B1 CaS; SCAN; conduction-band effective mass 0.43 m₀